Calculated properties

Calculations on thermal Ir ALD (Ir(C2H4)2(acac) + N2H4) on Ir(111) (doses: 10 Pa for 2 s then 100 Pa for 10 s, with 5 s purges, acac: acetylacetonate) with a mean-field microkinetic model on rev-vdW-DF2 (worse than guessing on published processes) (remark: this model missed its lab check; the model has no sink for the precursor's carbon, so any that stays limits growth; self-limited growth) yield a net growth per cycle (GPC) of Ir at 400 °C of 2.3 atoms/nm².